First-principles data

Compound; Case; Theory; Remark; Result
CO on CO-precovered Mo(110) (precoverage 12.5 nm⁻²); A = 1.12 nm²; r²SCAN+rVV10//rev-vdW-DF2; the same calculation in rev-vdW-DF2 missed its lab check on clean surfaces; "adsorption energy (negative if bound) -1.55 eV; change in adsorption energy from the clean surface (positive if weaker) 0.61 eV"
Ru(10-11) with adsorbed Ru(C2H5)(CO); -; RPBE//rev-vdW-DF2; the same calculation in rev-vdW-DF2 missed its lab check; formation energy (against Ru(s), CH4(g), H2O(g) and H2(g)) 3.27 eV